Simulation summary

| Compound | Symmetry | Case | Method | WF [eV] |
|---|---|---|---|---|
| manganese mercury telluride MnHgTe2 | No. 166 | (11-20)-oriented surface, t_film = 7.6 Å | DFT-r2SCAN | 4.59 |
| Hf3C2O(100) surface | No. 12 | t_film = 4.9 Å | DFT-PBEsol | 3.00 |
| Y2CuGa intermetallic | No. 225 | (110)-oriented surface, t_film = 12.3 Å | DFT-HSE06 | 3.54 |
| Sc5Ru4Ga intermetallic | No. 123 | (110)-oriented surface, t_film = 9.1 Å | DFT-HSE06 | 3.97 |